Simulation summary

[rVV10] SnSe (Pnma), on the lattice of SnS: mean distance to the nearest neighbour = 2.786 Å, mean distance from the Se site to its 3 nearest neighbours = 2.801 Å